When tetragonal C2 Ta1 Ti1 (space group P4/mmm, #123) is calculated with PET-OMAD-S (machine-learned potential), the C44 is 130.6 GPa, the Poisson's ratio νH in the Hill approximation is 0.239, the polycrystalline P-wave velocity is 7.043 km s⁻¹, the polycrystalline shear wave velocity is 4.125 km s⁻¹ and the ΘD (elastic) is 623.0 K.
Experimentally, CdTe (F-43m) has a Poisson's ratio of 0.4 and a Debye temperature of 162 K. Experimentally, CdTe (zincblende, F-43m) has a longitudinal speed of sound of 3.35 km/s and a transverse speed of sound of 1.7 km/s (300 K). We ran LDA on cinnabar-type CdTe (space group P3221) and found that its C44 is 13.92 GPa, its Poisson's ratio νH in the Hill approximation is 0.218, its polycrystalline P-wave velocity is 2.518 km s⁻¹, its polycrystalline shear wave velocity is 1.512 km s⁻¹ and its ΘD (elastic) is 164.0 K.
We ran PET-OMAD-S (machine-learned potential) on trigonal Si1 Sn1 (space group P-3m1, #164) and found that its C44 is 21.96 GPa.
We ran PET-OMat-S+D3(BJ) (machine-learned potential) on tetragonal lithium hexafluorotitanate (space group P4₂/mnm, #136) and found that its C44 is 30.40 GPa, its Poisson's ratio νH in the Hill approximation is 0.259, its polycrystalline P-wave velocity is 5.723 km s⁻¹, its polycrystalline shear wave velocity is 3.262 km s⁻¹ and its ΘD (elastic) is 489.6 K.
We ran PBE+D3(BJ) on tetragonal Hf1 O1 Si1 (space group P4/nmm, #129) and found that its C44 is 102.8 GPa and its Poisson's ratio νH in the Hill approximation is 0.239.
We ran GFN1-xTB (tight binding) on In5AlP6 (space group P3m1) and found that its C44 is 23.61 GPa.
We ran MACE-MPA-0 (machine-learned potential) on rhombohedral Cd1 O6 Sn2 Zn1 (space group R3, #146) and found that its C44 is 17.77 GPa, its Poisson's ratio νH in the Hill approximation is 0.374, its polycrystalline P-wave velocity is 5.129 km s⁻¹, its polycrystalline shear wave velocity is 2.303 km s⁻¹ and its ΘD (elastic) is 331.9 K.
When rhombohedral As1 Li1 Se2 (space group R-3m, #166) is calculated with PET-OMat-S (machine-learned potential), the C44 is 22.17 GPa, the Poisson's ratio νH in the Hill approximation is 0.239, the polycrystalline P-wave velocity is 4.080 km s⁻¹, the polycrystalline shear wave velocity is 2.389 km s⁻¹ and the ΘD (elastic) is 286.6 K.
When NaTi2CAs (space group P4mm) is calculated with MACE-MPA-0 (machine-learned potential), the C44 is 2.94 GPa.
We ran PET-OMat-S (machine-learned potential) on rhombohedral Au1 Ge2 Ir1 Zn2 (space group R3m, #160) and found that its C44 is 12.69 GPa, its Poisson's ratio νH in the Hill approximation is 0.417, its polycrystalline P-wave velocity is 3.442 km s⁻¹, its polycrystalline shear wave velocity is 1.301 km s⁻¹ and its ΘD (elastic) is 166.2 K.
When rhombohedral Hf1 N7 Nb6 (space group R-3m, #166) is calculated with PET-OMat-S (machine-learned potential), the C44 is 158.8 GPa, the Poisson's ratio νH in the Hill approximation is 0.342, the polycrystalline P-wave velocity is 6.661 km s⁻¹, the polycrystalline shear wave velocity is 3.267 km s⁻¹ and the ΘD (elastic) is 488.8 K.
When trigonal C2 Mo1 Si1 (space group P3m1, #156) is calculated with PET-OMat-S (machine-learned potential), the C44 is 32.45 GPa.
When ZrNb2MoN4 (space group P3m1) is calculated with PET-OMat-S (machine-learned potential), the C44 is 176.2 GPa, the Poisson's ratio νH in the Hill approximation is 0.271, the polycrystalline P-wave velocity is 7.768 km s⁻¹, the polycrystalline shear wave velocity is 4.351 km s⁻¹ and the ΘD (elastic) is 644.9 K.
When trigonal Cd1 O2 Zn1 (space group P3m1, #156) is calculated with PBEsol, the C44 is 17.05 GPa, the Poisson's ratio νH in the Hill approximation is 0.405, the polycrystalline P-wave velocity is 4.857 km s⁻¹, the polycrystalline shear wave velocity is 1.940 km s⁻¹ and the ΘD (elastic) is 272.7 K.
In the lab, ScAlO3 (Pnma) shows a transverse speed of sound of 4.86 km/s (polycrystal, bulk density 4.15 g/cm3). In the lab, ScAlO3 (perovskite, Pnma) shows a longitudinal speed of sound of 10.08 km/s (isotropic aggregate). We ran rigid-ion Morse (force field) on rhombohedral scandium aluminate (space group R3c, #161) and found that its C44 is 95.62 GPa, its Poisson's ratio νH in the Hill approximation is 0.285, its polycrystalline P-wave velocity is 9.433 km s⁻¹, its polycrystalline shear wave velocity is 5.173 km s⁻¹ and its ΘD (elastic) is 796.0 K.
We ran PET-OMat-S+D3(BJ) (machine-learned potential) on rhombohedral Bi1 Sb1 Se2 Te1 (space group R3m, #160) and found that its C44 is 23.55 GPa.